Simulation summary

PBEsol on HSE06 geometries run on wurtzite GaN in P63mc, P on N's site next to interstitial F, charge 0, spin 1/2, about Cs symmetry, nucleus: Ga with 4 N at 1.96 to 1.98 Å, 3.18 Å from the atom with the most spin (remark: this charge is never the stable one; rough, as it's sensitive to the k-mesh; the isotropic part lacks core polarization) finished: isotropic hyperfine parameter a(⁶⁹Ga) = -4.49 MHz, axial hyperfine coupling constant b of ⁶⁹Ga (with A∥ = a + 2b) = 0.35 MHz